Simulation summary

When a Cd atom occupying an In lattice site (CdIn) (site 2 of 3) in In$_{4}$Pd$_{3}$RhSr$_{2}$ [C222, No. 21] (1 in every 12 substituted) is calculated with GGA-PBEsol, the DOS within ~0.4 eV of E$_{F}$ is 0.510 states/eV per atom.
When a neutral Co vacancy (VCo) (site 1 of 3) in Co$_{6}$NiSi$_{7}$ [C2/m, No. 12] (28 atoms/cell) is calculated with HSE06, the DOS within ~0.4 eV of E$_{F}$ is 0.152 states/eV per atom, the spin polarization around the Fermi energy is 7.10 %, the total magnetization of the cell is 9.046 μ_B and the maximum atom-resolved spin moment is 1.181 μ_B.
When the (100) surface of cesium tetrafluoroantimonate(III) [C2, No. 5] (15.1 Å slab) is calculated with HSE06, the surface energy per unit area is 0.1 J m⁻².
We ran EV93 on a neutral In vacancy (site 1 of 2) in In3GaN2As2 [Amm2] (32-atom cell) and found that its DOS within ~0.4 eV of E$_{F}$ is 0.298 states/eV per atom.
We ran r²SCAN on Pd$_{5}$Se$_{4}$ [P2$_{1}$/c, No. 14] and found that its a is 6.672 Å, its unit-cell edge length b is 4.643 Å and its c lattice constant is 11.19 Å.
When CHf$_{3}$N$_{2}$Nb [Imm2, No. 44] is calculated with GGA-PBEsol, the cell volume per atom is 13 Å³/atom.
We ran r2SCAN+rVV10 on the MnO$_{6}$Sr$_{2}$Te (100) surface [I4/m, No. 87] (11.2 Å slab) (remark: not the ground state) and found that its surface energy per unit area is 0.9 J m⁻².
When PdAsO4 [I41md] is calculated with r²SCAN, the DOS within ~0.4 eV of E$_{F}$ is 0.327 states/eV per atom.
We ran HSE12 on the (100) surface of NaNiO2 [Pmmn] (4.2 Å film) (remark: doubtful: this k-mesh is coarse for a metal) and found that its electron affinity (EA) is 3.2 eV.
We ran HSE12 on CN$_{2}$Nb$_{2}$V [Pm, No. 6] and found that its DOS within ~0.4 eV of E$_{F}$ is 0.313 states/eV per atom.
When the AuRh$_{2}$Zr$_{2}$ (100) surface [P4/mbm, No. 127] (3.7 Å slab) is calculated with r²SCAN, the ⟨d$_{NN}$⟩ is 2.650 Å, the film thickness measured between the outermost atomic centers is 2.254 Å and the minimum interatomic distance is 2.584 Å.
We ran HISS on the (11-20) surface of Mg2CdZnTe4 [R3m] (4.5 Å film) and found that its calculated smallest direct gap is 3.579 eV.
When the (100) surface of BeCd3S4 [I-42m] (11.2 Å film) is calculated with HSE06, the surface energy per unit area is 1.1 J m⁻².
When Fe$_{5}$Ga [C2/m, No. 12] is calculated with r²SCAN, the a is 8.590 Å, the unit-cell edge length b is 4.078 Å, the c lattice constant is 5.017 Å, the ρ is 8.081 g/cm^3, the ⟨d$_{NN}$⟩ is 2.460 Å and the conventional unit cell angle β is 125.3 degrees.
We ran GGA-PBEsol on the AgBaGaMg (11$\bar{2}$0) surface [R3m, No. 160] (9.4 Å slab) and found that its DOS within ~0.2 eV of E$_{F}$ is 0.493 states/eV per atom.
When the AsNi$_{2}$Sn (001) surface [Pmmn, No. 59] (6.5 Å slab) is calculated with GGA-PBEsol (remark: doubtful), the DOS within ~0.2 eV of E$_{F}$ is 0.666 states/eV per atom.